Simulation summary

cobalt disilicide (Fm-3m, cubic), single additional Cu atom, in a Co site, the original Co pushed off it | r2SCAN meta-GGA | relaxation volume (192-site supercell) 6.5 Å³ | distance from the defect atom to the nearest Si atom 2.39 Å | Bader charge of the Cu defect atom -0.73 e
surface reaction cyclo[C(CH3)CH2CH2CH2CH]* → cyclo[C(CH3)CH2CH2CHCH]* + H* over the Si-terminated (210) facet of HfSi (axes b < c < a) | harmonic transition-state theory on RPBE//rev-vdW-DF2 | log10 of the backward rate constant in s⁻¹ (300 °C, per site at unit coverages) 10.6 | log10 of the reaction probability per collision from the gas (300 °C) -13.5
gas-phase ionizing electron–ZnCl(NC4H8) collision yielding ZnCl + NC4H8⁺ + 2e (fragment ion rearranged), ligand: pyrrolidino | CCSD(T)//ωB97X-D3(BJ) (remark: not checked against measurements) | thermochemical threshold energy at 0 K 8.30 eV
N on O's site near the interface of amorphous Al2O3 on amorphous InGaZn4O7, 2.3 Å into the amorphous Al2O3 from interface 1, at a site bonded to 4 Al | HISS (remark: one site in one model; includes a wider rearrangement of the stack; not converged with the cell's size; its depth differs with its charge; the same calculation in HSE06 missed its lab check) | effective correlation energy U (charge +3) 0.35 eV | effective correlation energy U (charge +2) -0.63 eV | effective correlation energy U (charge +1) 0.00 eV
cleavage of SiH2I2* into SiHI2* + H* on a tetragonal WSi2(112) slab terminated by Si and pre-covered by 4.8 CH3 per nm², simulation cell of 1.24 nm² in the surface plane | rev-vdW-DF2 (remark: the surface itself rearranges; the layer rearranges into a higher form than its reference, and a lower one may exist) | Si-H distance in the transition state (breaking bond) 1.71 Å | magnitude of the transition state's imaginary frequency (rigid slab) 319 cm-1 | net Bader charge on the adsorbate in the transition state -0.35 e | zero-point correction to the forward barrier -0.12 eV
beta-trisilicon tetranitride, C dopant on a Si site adjacent to a Ti dopant on a Si site, total magnetic moment 0 μB for q = 0 and 1 μB for q = -1, metastable configuration at q = 0 | DD-r²SCAN (remark: such values missed their lab check) | emission width at 0 K (electron capture at charge 0) 0.60 eV | emission width at 0 K (hole capture at charge -1) 0.58 eV
tantalum(III) nitride (P-62m, hexagonal), B at an interstitial site, another low-energy site, B kicks out an N and takes its site, B next to 1 N, host N displaced off lattice sites, 0.29 Å from the nearest ideal N site | r2SCAN meta-GGA (remark: rough, from a coarse k-mesh) | relaxation volume 8.5 Å³
reaction MoOF4(g) + SiHCl3(g) → MoO(SiCl3)F3(g) + HF(g) | ωB97X-D3(BJ) (ωB97X-V for some structures) | activation entropy at 298 K and 1 bar (from separated reactants, singlet path) -159.1 J/(mol K) | zero-point contribution to the activation enthalpy (from separated reactants, singlet path) -5.8 kJ/mol